Calculated properties

compound	space group	case	theory	E$_{vac}$ − E$_F$ [eV]
TaNb2C2	C2/c	(010) surface	r2SCAN	2.89
Ta$_3$W (114)	Immm, orthorhombic	-	r2SCAN	4.18